Simulation summary

Compound  System  Theory  Remark  net Pt loading per cycle at T = 400 °C [atoms/nm²]  net Si loading per cycle at T = 400 °C [atoms/nm²]
thermal ALD of PtSi on Si-terminated PtSi(011) (axes b < a < c) from PtF6, then SiH2I2  doses: 10 Pa for 2 s then 100 Pa for 10 s, with 5 s purges  a mean-field microkinetic model on rev-vdW-DF2 (worse than guessing on published processes)  this model missed its lab check; saturation is unsure, as dense layers rebuild the surface; by-products leave only because the model's crowding weakens their binding; self-limited growth, off the film's composition  0.42  0.18